First-principles data

* BaSe2S [P-421m]: mTASK hole effective mass (harmonic mean over directions) 1.703 m_e
* Sb$_2$S$_2$Te [R3m]: r2SCAN+D3(BJ) hole effective mass (harmonic mean over directions) 0.307 m_e
* MoHfO$_4$ [I4$_1$/amd]: GGA-PBEsol (remark: doubtful) hole effective mass (harmonic mean over directions) 1.943 m_e
* SnTeS$_4$ [Pmn2$_1$], sheet, thickness of 4 layers: r2SCAN+D3(BJ) hole effective mass (harmonic mean over directions) 0.561 m_e
* tetragonal Y₂MnAsO₈ [I4̄m2]: r²SCAN hole effective mass (harmonic mean over directions) 3.801 m_e, max. atomic spin moment m$_s$ 1.534 μ_B
* ordered CdAl$_{1.5}$In$_{0.5}$O$_4$ [R$\bar{3}$m]: SCAN+rVV10 hole effective mass (harmonic mean over directions) 1.725 m_e, enthalpy of mixing ΔH$_{mix}$ from the Fd$\bar{3}$m end members CdIn$_2$O$_4$ and CdAl$_2$O$_4$ 17.87 meV atom⁻¹
* BaZrO3 [R-3]: r²SCAN (remark: doubtful) hole effective mass (harmonic mean over directions) 2.997 m_e
* FeLaBa$_2$O$_6$ [Fm$\bar{3}$m]: HLE16 (remark: not the ground state; doubtful) hole effective mass (harmonic mean over directions) 2.245 m_e
* GaInS$_3$ [Cmc2$_1$], sheet, 1 layer thick: PBEsol+D3(BJ) hole effective mass (harmonic mean over directions) 0.755 m_e
* In$_2$Po$_5$ [C2/m], sheet, 1 layer thick: r2SCAN+D4 hole effective mass (harmonic mean over directions) 0.945 m_e
* Ca$_4$GeSe$_5$ [I4]: GGA-PBEsol hole effective mass (harmonic mean over directions) 0.517 m_e
* Al5As3Sb2 [Cm]: GGA-PBEsol (remark: doubtful: two programs disagree under PBEsol) hole effective mass (harmonic mean over directions) 0.337 m_e
* InSc$_2$Y$_3$N$_6$ [Cmmm]: GAM hole effective mass (harmonic mean over directions) 0.338 m_e
* Cd4ZnSe2Te3 [Imm2]: r²SCAN hole effective mass (harmonic mean over directions) 0.243 m_e
* Ga$_2$InP$_2$Sb [Cm]: r²SCAN hole effective mass (harmonic mean over directions) 0.141 m_e
* ordered Sn$_{0.5}$Ge$_{0.5}$SSe [P2$_1$/m], sheet, thickness of 2 layers: r2SCAN+rVV10 hole effective mass (harmonic mean over directions) 0.433 m_e